Computed values

According to r2SCAN+DMFT at 600 K, paramagnetic, orthorhombic TiVO4 (titanium vanadium oxide) (C2221) (double counting: following, kelvin: 600) has a largest dynamically screened local magnetic moment along a single axis in the paramagnetic phase (DMFT) of 0.98 μB. According to r2SCAN+DMFT at 600 K, paramagnetic, triclinic CuNbO3F (P-1) (double counting: following, kelvin: 600) has a largest dynamically screened local magnetic moment along a single axis in the paramagnetic phase (DMFT) of 0.86 μB and a largest unscreened (instantaneous) local moment along one axis within DMFT of 0.94 μB.